Ge2OF2 in C2/m, no. 12 was studied in r²SCAN+rVV10, where its d_avg (Ge site to first-shell neighbours) equals 2.010 angstrom.